PBEsol ΔSCF on HSE06 geometries gives a Zr atom (bonded to 6 O at 1.99 to 2.61 Å; 2.2 Å from the defect's centre; 0.6 Å into the amorphous ZrO2 from the interface) at an O vacancy (charge +2; 0.3 Å into the amorphous Al2O3 from the interface) in a stack of a-ZrO2-coated a-Al2O3 (remark: atoms' shifts narrowly missed their lab check; one small model of the interface; includes a wider rearrangement of the stack; atoms move off their sites; the defect has rebonded away from its first site) a Zr 3d chemical shift due to final-state effects, relative to the same atom in the defect-free system of -0.04 eV.